DFT results

[r2SCAN on HSE06 geometries] ordered Hf₀.₅Zr₀.₅O₂ (Pc, no. 7), substitutional Ga on the Hf site complexed with substitutional N on the O site, polar orthorhombic phase, Hf and Zr in alternate (001) planes, charge +1, spin 1/2, on the O site with 2 Hf and 1 Zr at a mean 2.11 Å, about C1 symmetry, nucleus: Zr with 7 O at 2.04 to 2.31 Å, 3.08 Å from the atom with the most spin: quadrupole interaction constant eQV_zz/h for zirconium-91 = -41.9 MHz, N↑ − N↓ in the atom's Voronoi cell = 0.011 electrons
[DD-PBE0 on HSE06 geometries] monoclinic zirconia, substitutional Hf on the Zr site complexed with interstitial O, charge -1, spin 1/2, about C1 symmetry, nucleus: Zr with 8 O at 2.07 to 2.33 Å, 2.11 Å from the atom with the most spin (remark: this charge is never the stable one): quadrupole interaction constant eQV_zz/h for zirconium-91 = 25.5 MHz, N↑ − N↓ in the atom's Voronoi cell = -0.017 electrons